Calculated properties

Q: What does WC give for orthorhombic MgZr<sub>3</sub>Au<sub>2</sub>NiAl<sub>2</sub> (space group #38)?
A: The density of states within about 0.2 eV of the Fermi level is 0.649 states/eV per atom.

Task: estimate the AM05 result for orthorhombic Mn<sub>5</sub>Si (space group #65) (at a pressure of 2 GPa).
Answer: density of states within about 0.2 eV of the Fermi level 1.226 states/eV per atom, spin polarisation near the Fermi level 43.83 % and largest spin moment on one atom 2.160 μB

Q: What does DFT (r2SCAN) give for rhombohedral SrCu (space group #166) (-1% uniaxial deformation along [0001])?
A: The density of states within about 0.2 eV of the Fermi level is 0.537 states/eV per atom, the mean Fermi velocity is 5.182 10⁵ m/s, the energy relative to the unstrained cell is 0.341 meV/atom and the uniaxial stress, positive in tension is -0.348 GPa.

Q: What does AM05 give for TaCu2Al (space group P4/mmm) (on the lattice of TaRh2Al)?
A: The density of states within about 0.2 eV of the Fermi level is 0.510 states/eV per atom.